formula & symmetry & system & method & a [Å] & c lattice constant [Å] & mass per unit volume [g/cm3] & ⟨d_NN⟩ [Å] & min. Te–1NN distance [Å] & maximum first-shell bond length around tellurium [Å] \\
\hline
GePTe3 & R-3 & -1.5% biaxial strain in the (0001) plane & rVV10 & 6.980 & 21.76 & 5.277 & 2.608 & 2.648 & 2.653 \\